Compound & Symmetry & System & Method & Remark & Lowest zone-center optical phonon frequency (negative if imaginary) [1/cm] \\
\hline
InYO2 (indium yttrium oxide) & R-3m & - & r2SCAN & - & 66.22 \\
Zn2GaAl & C2/m & at 16 GPa & MACE-MPA-0 (machine-learned potential) & - & 72.30 \\
Cu2TeCl6 & R-3 & - & HSE06+D3 & - & 53.82 \\
Mg4Hg2SeTe5 & P3m1 & +0.8% uniaxial strain along [11-20] & PET-OMat-S (machine-learned potential) & - & 15.77 \\
ZrNb3C4 (zirconium niobium carbide) & Pm-3m & - & LDA & - & 211.4 \\
orthorhombic SiS2 & Ibam & +3% uniaxial strain along [100], other dimensions held & LDA & doubtful: it relaxed to a cell whose proportions differ from the given one's by over 8% & 69.40 \\
La2GaZn2Ge (lanthanum gallium zinc germanide) & P-6m2 & - & PBEsol & - & -48.71 \\
Hg6S2SeTe3 & P3m1 & - & Stillinger-Weber (force field) & - & 20.18 \\